Calculated properties

Pb2HgZnSe4 in #47 | revTPSS | N(E) within ~0.2 eV of EF: 0.305 states/eV per atom
InHfTi2N4 in #10 | r2SCAN | N(E) within ~0.2 eV of EF: 0.467 states/eV per atom
SnC6Si in Amm2, -1% uniaxial strain along [010] | rev-vdW-DF2 (remark: doubtful: the k-mesh, or the interpolation on it, may be too coarse) | reflectivity at 589 nm: 20.21 % | RI at 589 nm: 2.222 | extinction coefficient k at 589 nm: 0.871
SrPd4O8 in #166, -1.5% biaxial strain in the (0001) plane | r2SCAN | E(ε) − E(0): 4.495 meV/atom | average in-plane stress (σxx + σyy)/2 (tensile > 0): -3.273 GPa
HfPtGe in #62, +1.5% biaxial strain in the (010) plane | HSE06 | E(ε) − E(0): 6.905 meV/atom | average in-plane stress (σxx + σyy)/2 (tensile > 0): 4.271 GPa
Y3Cr5O12 in #230 | SevenNet-0 (machine-learned potential) | bulk modulus B0: 134 GPa
Ta3Ni4 in #139 | EAM (force field) (remark: doubtful: it relaxed to a cell whose proportions differ from the given one's by over 8%) | average volume per atom: 13.5 A^3/atom
Mn4P2O9 in #62 | r²SCAN+rVV10 | mh* (harmonic average over directions): 2.389 mₑ | maximum site-projected spin moment: 4.307 μB